Computed values

formula  symmetry  case  functional  result
zinc monoselenide  P6_222  -  Boltzmann transport at a constant relaxation time (r²SCAN's bands fitted to HSE06's, with spin-orbit coupling)  peak power factor with electrons at 600 K for 10 fs 3.8 μW/(cm K²); peak power factor with electrons at 600 K for 10 fs along the best axis 3.9 μW/(cm K²); peak power factor with holes at 600 K for 10 fs 26.9 μW/(cm K²); peak power factor with holes at 600 K for 10 fs along the best axis 52.9 μW/(cm K²); conductivity mass with 10²¹ holes per cm³ at 600 K 0.63 mₑ; Seebeck coefficient with 10²¹ holes per cm³ at 600 K from the bands alone 52.3 μV/K
chalcopyrite cadmium tin diphosphide  I-42d  temperature: 600, bands: hse06, doping: 21  Boltzmann transport at a constant relaxation time (r²SCAN's bands fitted to HSE06's, with spin-orbit coupling)  peak power factor with electrons at 600 K for 10 fs 3.1 μW/(cm K²); peak power factor with electrons at 600 K for 10 fs along the best axis 3.2 μW/(cm K²); ratio of the best axis's peak power factor with electrons at 600 K to the worst axis's at that doping 1.0; Seebeck coefficient with 10²¹ holes per cm³ at 600 K from the bands alone 88 μV/K; conductivity mass with 10²¹ holes per cm³ at 600 K 0.60 mₑ; complexity factor with 10²¹ holes per cm³ at 600 K 4.2
Bi2CaTe4  R-3m  temperature: 600, bands: hse06, doping: 21  Boltzmann transport at a constant relaxation time (r²SCAN's bands fitted to HSE06's, with spin-orbit coupling)  peak power factor with electrons at 600 K for 10 fs 5.7 μW/(cm K²); peak power factor with electrons at 600 K for 10 fs along the best axis 7.8 μW/(cm K²); ratio of the best axis's peak power factor with electrons at 600 K to the worst axis's at that doping 4.9; Seebeck coefficient with 10²¹ holes per cm³ at 600 K from the bands alone 28 μV/K; conductivity mass with 10²¹ holes per cm³ at 600 K 1.22 mₑ; complexity factor with 10²¹ holes per cm³ at 600 K 0.2
HgP2  P6_3/mmc  -  Boltzmann transport at a constant relaxation time (r²SCAN's bands fitted to HSE06's, with spin-orbit coupling)  peak power factor with electrons at 600 K for 10 fs 66.4 μW/(cm K²); peak power factor with electrons at 600 K for 10 fs along the best axis 79.2 μW/(cm K²); peak power factor with holes at 600 K for 10 fs 108.2 μW/(cm K²); peak power factor with holes at 600 K for 10 fs along the best axis 109.1 μW/(cm K²); Seebeck coefficient without doping at 600 K -111 μV/K; conductivity mass with 10²¹ electrons per cm³ at 600 K 0.24 mₑ
caesium tetratitanate  C2/m  -  Boltzmann transport at a constant relaxation time (r²SCAN's bands fitted to HSE06's, with spin-orbit coupling)  peak power factor with electrons at 600 K for 10 fs 7.3 μW/(cm K²); peak power factor with electrons at 600 K for 10 fs along the best axis 21.4 μW/(cm K²); peak power factor with holes at 600 K for 10 fs 5.5 μW/(cm K²); peak power factor with holes at 600 K for 10 fs along the best axis 11.8 μW/(cm K²); conductivity mass with 10²¹ electrons per cm³ at 600 K 5.07 mₑ; Seebeck coefficient with 10²¹ electrons per cm³ at 600 K from the bands alone -74.2 μV/K
TiCu3CsSe4  P2_1/m  -  Boltzmann transport at a constant relaxation time (r²SCAN's bands fitted to HSE06's, with spin-orbit coupling)  peak power factor with electrons at 600 K for 10 fs 15.2 μW/(cm K²); peak power factor with electrons at 600 K for 10 fs along the best axis 29.8 μW/(cm K²); peak power factor with holes at 600 K for 10 fs 17.3 μW/(cm K²); peak power factor with holes at 600 K for 10 fs along the best axis 26.7 μW/(cm K²); conductivity mass with 10²¹ electrons per cm³ at 600 K 3.24 mₑ; Seebeck coefficient with 10²¹ electrons per cm³ at 600 K from the bands alone -131.1 μV/K